Within DFT-HSE06, an undercoordinated C atom with three Si neighbours near the interface of 4H-SiC/SiO$_2$ on the polar faces of the 4H-SiC (0.8 Å into the 4H-SiC from interface 2, the C face, (000-1), of 4H-SiC against SiO2, total charge +1, reaction: among the atoms of C-H + H in a bond of the channel, a step that breaks C-H and Si-H and forms C-H and C-Si) (remark: one path at one site in one model; a more direct path may be much lower; this method missed its lab check) is found to have an energy of the transition state relative to the neutral dangling bond alone, H2 in the gas and a hole at the valence edge of 4H-SiC of -0.99 eV. a carbon dangling bond back-bonded to three silicon atoms near the interface of Al$_2$O$_3$ with the (0001) face of 4H-SiC (1.0 Å into the 4H-SiC from interface 2, the C face, (000-1), of 4H-SiC against Al2O3, total charge +1, reaction: among the atoms of C-H + H on an anion, a step that breaks C-H, O-Al and O-H and forms C-H, O-H and Al-O) was studied in DFT-r2SCAN (remark: one path at one site in one model; a more direct path may be much lower; not checked against measurements), where its energy of the transition state relative to the neutral dangling bond alone, H2 in the gas and a hole at the valence edge of 4H-SiC equals -0.69 eV.